Within DFT-r2SCAN, a Pt-for-Pd substitution (Pt_Pd) (site 3 of 4) in tetragonal Pd9Mg2Ca in P4/mmm, no. 123 (1 out of 18) is found to have an energy of substitution of -0.3 eV. A Zn-for-Ge substitution (Zn_Ge) in hexagonal Co6BGe2 in P-62m, no. 189 (1 out of 6) was studied in DFT-r2SCAN, where its energy of substitution equals 0.1 eV. A C-for-P substitution (C_P) in monoclinic Sr4PSe2 in P2_1/m, no. 11 (1 out of 4) was studied in SOGGA (remark: doubtful: it includes the strain energy of another functional's geometry), where its energy of substitution equals 4.3 eV. Within vdW-DF3-opt2, Br substituting for S (6-fold site) in La3NOS2 in C2/m (1 in 8) (remark: doubtful: it includes the strain energy of another functional's geometry) is found to have an energy of substitution of 0.8 eV. Al substituting for Zn in LaAgZn2 in Fm-3m (1 in 16) was studied in DFT-r2SCAN, where its energy of substitution equals 0.0 eV. A Pb-for-Al substitution (Pb_Al) (site 3 of 3) in tetragonal Al3GaSc2N6 in P4mm, no. 99 (1 out of 12) was studied in DFT-PBEsol, where its energy of substitution equals 6.3 eV. Within DFT-r2SCAN, a Pt-for-Ag substitution (Pt_Ag) in monoclinic AgAuLa6 in C2/m, no. 12 (1 out of 4) is found to have an energy of substitution of -2.0 eV. Within DFT-r2SCAN, a Ga-for-Si substitution (Ga_Si) (site 5 of 5) in trigonal Ni3PtSi5 in P3m1, no. 156 (1 out of 20) is found to have an energy of substitution of 0.2 eV. Si substituting for O in IrO2 in Pa-3 (1 in 32) was studied in DFT-PBEsol, where its energy of substitution equals 2.4 eV. Within SG4, an I-for-Te substitution (I_Te) (site 4 of 7) in monoclinic ZnHg4Cd2Te7 in Cm, no. 8 (1 out of 21) (remark: doubtful) is found to have an energy of substitution of 0.4 eV. A Mn-for-Si substitution (Mn_Si) in orthorhombic PtHfSi in Pnma, no. 62 (1 out of 8) was studied in r2SCAN+rVV10, where its energy of substitution equals 2.1 eV. Within DFT-HSE06, a Pd-for-Sn substitution (Pd_Sn) in A15 SnV3 in Pm-3n, no. 223 (1 out of 8) is found to have an energy of substitution of 0.5 eV. A Sn-for-P substitution (Sn_P) (site 3 of 3) in monoclinic In7NP6 in Cm, no. 8 (1 out of 12) was studied in DFT-PBEsol, where its energy of substitution equals 1.5 eV. Within DFT-PBEsol, a K-for-La substitution (K_La) (3-fold site) in orthorhombic SnPt2La5 in Fmmm, no. 69 (1 out of 20) is found to have an energy of substitution of 1.5 eV. Br substituting for Se (next to 1 Ta and 2 W) in a sheet of TaWS2Se2 (1 in 12) was studied in DFT-HSE06 (remark: doubtful: it includes the strain energy of another functional's geometry), where its energy of substitution equals 0.0 eV. A C-for-N substitution (C_N) (site 4 of 4) in orthorhombic Nb2TaN3 in Imm2, no. 44 (1 out of 12) was studied in DFT-r2SCAN, where its energy of substitution equals 1.8 eV. A Pb-for-Na substitution (Pb_Na) in cubic Ta2NaKO6 in Fm-3m, no. 225 (1 out of 4) was studied in MACE-MPA-0+D3(BJ) (machine-learned potential), where its energy of substitution equals 1.7 eV. Within DFT (LDA), a S-for-O substitution (S_O) (4-fold site) in magnesium metasilicate perovskite (1 out of 24) (remark: doubtful: it includes the strain energy of another functional's geometry) is found to have an energy of substitution of 6.7 eV. An Al-for-Sn substitution (Al_Sn) in monoclinic Bi2SnPd6 in Cm, no. 8 (1 out of 4) was studied in BEEF-vdW (remark: doubtful: it includes the strain energy of another functional's geometry), where its energy of substitution equals -0.4 eV. Within BEEF-vdW, Mg substituting for Zn (9-fold site) in Y3Zn4Al7 in C2/m (1 in 12) (remark: doubtful: it includes the strain energy of another functional's geometry) is found to have an energy of substitution of 0.7 eV. Within DFT-r2SCAN, a Pt-for-Nb substitution (Pt_Nb) in A15 AuNb3 (1 out of 24) is found to have an energy of substitution of -1.0 eV. Within SCAN+rVV10, Be substituting for Bi (3-fold site) in pilsenite (Bi4Te3) in R-3m (1 in 16) (remark: doubtful: it includes the strain energy of another functional's geometry) is found to have an energy of substitution of 1.9 eV. An In-for-Ag substitution (In_Ag) in cubic Cu4AgDy in F-43m, no. 216 (1 out of 4) was studied in MACE-MPA-0 (machine-learned potential), where its energy of substitution equals -0.2 eV. Within optB86b-vdW, a Mo-for-Sn substitution (Mo_Sn) in zeta′-SnAu5 (1 out of 4) (remark: doubtful: it includes the strain energy of another functional's geometry) is found to have an energy of substitution of 1.8 eV. A Zn-for-In substitution (Zn_In) (site 5 of 5) in trigonal ordered In0.625Ga0.375Se in P3m1, no. 156 (1 out of 15) was studied in SOGGA11 (remark: doubtful: it includes the strain energy of another functional's geometry), where its energy of substitution equals 1.5 eV. A Ga-for-Hg substitution (Ga_Hg) in monoclinic Zn2HgCdTe4 in Cm, no. 8 (1 out of 4) was studied in DFT-HSE06, where its energy of substitution equals 0.6 eV. A Na-for-Hf substitution (Na_Hf) in tetragonal Ir2HfY in P4/mmm, no. 123 (1 out of 8) was studied in DFT-r2SCAN, where its energy of substitution equals 2.4 eV. Within DFT-PBEsol, an Ag-for-Ta substitution (Ag_Ta) in A15 AuTa3 in Pm-3n, no. 223 (1 out of 24) is found to have an energy of substitution of 0.8 eV. Within DFT-r2SCAN, Co substituting for Ru in OsRuP4 in P2/m (1 in 8) is found to have an energy of substitution of 0.9 eV. A Nb-for-Zr substitution (Nb_Zr) (next to 4 S and 2 Se) in monoclinic ZrSSe in Pm, no. 6 (1 out of 8) was studied in DFT-PBEsol (remark: doubtful: it includes the strain energy of another functional's geometry), where its energy of substitution equals 2.0 eV. Within r2SCAN+rVV10, an As-for-Bi substitution (As_Bi) in orthorhombic Fe4Bi2O9 in Pbam, no. 55 (1 out of 4) (remark: not the ground state; doubtful: it includes the strain energy of another functional's geometry) is found to have an energy of substitution of 0.1 eV. Within SevenNet-0+D3(BJ) (machine-learned potential), a Ti-for-In substitution (Ti_In) (site 8 of 8) in monoclinic ordered InAs0.625Sb0.375 in Pm, no. 6 (1 out of 16) is found to have an energy of substitution of -0.1 eV.